First-principles data

An O atom (bonded to 3 In and 1 Zn; 2.71 Å from the defect) at an O vacancy holding one H (charge -1; as H on metal; the missing O was bonded to 2 In and 2 Zn; nearest metals In at 1.5 Å, In at 2.1 Å, Zn at 2.5 Å, Zn at 2.6 Å and Ga at 3.9 Å) in amorphous InGaZnO4 with a low mass density of 5.24 g cm⁻³ was studied in HSE06 on r2SCAN geometries (remark: such values missed their lab check; a learned potential made the glass; metals trap two of the electrons, and in HSE06 such forms are almost never as stable as charge +1), where its oxygen-17 quadrupolar coupling C_Q equals -2.51 MHz.